Computed values

Task: estimate the HSE06 ΔSCF on r2SCAN+rVV10 geometries result for an N atom (in C4H13N2O3Si; bonded to 2 C and Si; one of 2 alike) of the adsorbed product of the step O-SiH(NMe2)2* + O3 → O-SiH(NMe2)(NMeCH2-OOOH)* (earlier: SiH(NMe2)3 binds at O-H and loses NMe2 as HNMe2) on hydroxylated α-cristobalite SiO2(101) (single silanols, 4.9 OH/nm²) (adsorption density 0.61 nm⁻²) (remark: not checked against measurements; the product may have lower forms).
Answer: E_B(N 1s) − E_B(N 1s, N bonded to 2 C and Si in gas-phase SiH(NMe2)3) 0.86 eV

Task: estimate the r2SCAN ΔSCF on HSE06 geometries result for an N atom (bonded to 3 Si at 1.79 to 1.82 Å; 2.3 Å from the defect's centre; 4.8 Å into the amorphous Si3N4 from the interface at the Ga face (0001) of GaN) at an N vacancy (charge +1; 3.7 Å into the amorphous Si3N4 from the interface at the Ga face (0001) of GaN) in a stack of Si3N4 on the polar faces of GaN (remark: atoms' shifts narrowly missed their lab check; one small model of the interface; includes a wider rearrangement of the stack; a lower structure may be missing).
Answer: N 1s core-level shift relative to the same atom in the defect-free structure 0.56 eV

Task: estimate the PBEsol ΔSCF on HSE06 geometries result for an N atom (bonded to 3 Si at 1.65 to 2.01 Å; 1.6 Å from the defect's centre; 3.7 Å into the amorphous Si3N4 from the interface at the N face (000-1) of Al0.25Ga0.75N) at an N vacancy (charge +1; 2.3 Å into the amorphous Si3N4 from the interface at the N face (000-1) of Al0.25Ga0.75N) in a stack of slab of Al0.25Ga0.75N with Si3N4-covered polar faces (remark: atoms' shifts narrowly missed their lab check; one small model of the interface; includes a wider rearrangement of the stack; a bond of the stack has broken; a lower structure may be missing).
Answer: N 1s core-level shift relative to the same atom in the defect-free structure 0.28 eV, N 1s initial-state shift referenced to the same atom without the defect 0.10 eV and ΔE_B^final(N 1s), screening term only, vs. the same atom without the defect 0.18 eV

Q: What does PBEsol ΔSCF on r2SCAN+rVV10 geometries give for an N atom (in C6H19AlN3; bonded to H, 2 C and Al; donating an H bond to O) of reacted Al(NMe2)3 (turned into C6H19AlN3 (with H from the slab, on Hf and O)) on amorphous HfO2 surface at a coverage of 6.7 OH per nm² (adsorption density 0.84 nm⁻²) (remark: not checked against measurements; one small patch, and a learned potential made the glass; other products may be lower)?
A: The shift in nitrogen 1s binding energy from that of N bonded to 2 C and Al in vapor-phase tris(dimethylamino)aluminum (TDMAA) is 1.71 eV.

Task: estimate the HSE06 ΔSCF on r2SCAN+rVV10 geometries result for an N atom (in C12H29N3Ta; bonded to C and Ta) of the adsorbed product of the step O-H* + Ta(NtBu)(NEt2)3 → O-Ta(NtBu)(NEt2)2* + HNEt2 on hydroxylated monoclinic ZrO2 (001) facet with 7.5 μ-OH groups per nm² (adsorption density 0.93 nm⁻²) (remark: not checked against measurements; the product may have lower forms).
Answer: core-level N 1s binding-energy shift (relative to N bonded to C and Ta in gaseous Ta(NtBu)(NEt2)3) -0.27 eV

Task: estimate the HSE06 ΔSCF on r2SCAN+rVV10 geometries result for an N atom (bonded to 2 C, and to Al of the surface) of intact adsorbed pyridine on OH-terminated α-Al2O3(1-102) with terminal and bridging OH densities of 4.1 and 4.1 nm⁻², respectively (adsorption density 0.82 nm⁻²) (remark: not checked against measurements).
Answer: ΔE_B(N 1s) vs. N bonded to 2 C in the free pyridine molecule 0.10 eV